Simulation summary

bare W(110) slab, reaction SiH3(NiPr2) → SiH2(NiPr2)* + H* (SiH3(NiPr2) = (diisopropylamino)silane) at a full inhibitor layer of butanethiol (bound by BuSH → C4H9* + S* + ½ H2; 2.7 per nm²), surface cell area 1.48 nm², p = 10 Pa by transition-state theory on rev-vdW-DF2//r2SCAN+rVV10 (remark: not checked against measurements; a higher saddle may lie on the way; the inhibitors move aside, over an unknown barrier; with estimated vibrations) => Arrhenius activation energy of the reaction from the adsorbed state (250 °C) 0.06 eV, log10 of the rate constant of the reaction from the adsorbed state in s⁻¹ (250 °C) 12.5, log10 of the reverse rate constant in s⁻¹ (250 °C) 4.2, log10 of the reaction probability per collision (250 °C) 0.0
bare Mo(110), reaction MoO2Cl2 → MoO2Cl* + Cl* at a full inhibitor layer of trimethoxy(propyl)silane (bound by Si(nPr)(OMe)3 → SiC5H13O2* + CH2O* + ½ H2; 2.0 per nm²), less one molecule per cell,, 1.54 nm² cell, gas at 10 Pa by transition-state theory on rev-vdW-DF2//r2SCAN+rVV10 (remark: not checked against measurements; an unconfirmed saddle; with estimated vibrations) => Arrhenius activation energy of the reaction from the adsorbed state (400 °C) 0.29 eV, log10 of the rate constant of the reaction from the adsorbed state in s⁻¹ (400 °C) 11.1, log10 of the reverse rate constant in s⁻¹ (400 °C) 9.6, log10 of the forward rate per site in s⁻¹, ignoring the reverse reaction (400 °C) 4.2
amorphous Al2O3 with 7.2 OH/nm², reaction O-H* + MoOCl4 → O-MoOCl3* + HCl at a full inhibitor layer of (dimethylamino)trimethylsilane (bound by SiMe3(NMe2) + H* → SiC3H9* + C2H7N; 2.7 per nm²), surface cell area 1.11 nm², p = 10 Pa by transition-state theory on optB88-vdW//r2SCAN+rVV10 (remark: not checked against measurements; one patch of a glass that a learned potential made; the slab has a lower form; with estimated vibrations) => Arrhenius activation energy of the reaction from the adsorbed state (400 °C) 1.26 eV, log10 of the rate constant of the reaction from the adsorbed state in s⁻¹ (400 °C) 3.0, log10 of the reverse rate constant in s⁻¹ (400 °C) 11.0, log10 of the reaction probability per collision (400 °C) -7.8
methylated amorphous SiO2 (a model of SiOCH), with 2.8 Si-CH3 and 1.4 OH per nm², reaction O-H* + Si2Cl6 → O-Si(SiCl3)Cl2* + HCl at a full inhibitor layer of (dimethylamino)trimethylsilane (bound by SiMe3(NMe2) + H* → SiC3H9* + C2H7N; 0.7 per nm²), 1.45 nm² cell, gas at 10 Pa by transition-state theory on HSE06-D3(BJ)//r2SCAN+rVV10 (remark: not checked against measurements; one patch of a glass that a learned potential made; the slab may have a lower form; with estimated vibrations) => Arrhenius activation energy of the reaction from the adsorbed state (400 °C) 1.40 eV, log10 of the rate constant of the reaction from the adsorbed state in s⁻¹ (400 °C) 1.1, log10 of the reverse rate constant in s⁻¹ (400 °C) 2.1, Arrhenius activation energy of desorption of the gaseous product (400 °C) 0.21 eV, log10 of the rate constant of desorption of the gaseous product in s⁻¹ (400 °C) 12.8, log10 of the reaction probability per collision (400 °C) -11.8